| compound | space group | case | method | remark | formation energy (E$_{F}$ = E$_{g}$/2) [eV] |
|---|---|---|---|---|---|
| La$_{2}$Zn$_{2}$O$_{5}$ | Pnma | oxygen self-interstitial, at the defect's most favorable μ limit | r²SCAN with HSE06 band edges | further charges may be stable | -0.98 |
| Na3As-type trilithium phosphide | - | erbium dopant on a lithium site, Wyckoff position 2b at (0, 0, 0.25), most favourable chemical potential limit for the defect | r²SCAN with HSE06 band edges | further charges may be stable | 0.29 |
| bismuth scandium oxide | R3c | chlorine dopant on an oxygen site, at the defect's most favorable μ limit | r²SCAN with HSE06 band edges | further charges may be stable | 2.38 |
| Cu$_{2}$ZnGeSe$_{2}$S$_{2}$ | Pmn2$_{1}$ | copper monovacancy, at the defect's most favorable μ limit | r²SCAN with HSE06 band edges | - | 0.21 |
| MgIn$_{2}$SnAs$_{4}$ | I-42m | antimony dopant on a tin site, at the defect's most favorable μ limit | r²SCAN+rVV10 with HSE06 band edges | - | 0.54 |
| Nb$_{2}$Pd$_{3}$Se$_{8}$ | Pbam | chromium dopant on a niobium site, at the defect's most favorable μ limit | r²SCAN with HSE06 band edges | - | 0.86 |
| Ba$_{2}$YAlSe$_{5}$ | P-1 | magnesium dopant on an yttrium site, at the defect's most favorable μ limit | r²SCAN+rVV10 with HSE06 band edges | - | 0.16 |
| KNdS$_{2}$ | R-3m | potassium self-interstitial, at the defect's most favorable μ limit | r²SCAN+rVV10 with HSE06 band edges | - | 0.46 |